DFT results

r²SCAN on HSE06 geometries run on monoclinic HfO₂ (P2₁/c), nearest-neighbor Nb_{Hf}–V_{O} pair, charge -2, spin 1/2, on the O site with 4 Hf at a mean 2.20 Å, about C1 symmetry, nucleus: O with 3 Hf at 2.12 to 2.15 Å and 1 Nb at 2.26 Å, 2.26 Å from the atom with the most spin (remark: in a test radical the isotropic part was over 25% off the all-electron value) finished: isotropic ¹⁷O hyperfine coupling a = -6.43 MHz, axial ¹⁷O hyperfine coupling b (A∥ = a + 2b) = -3.87 MHz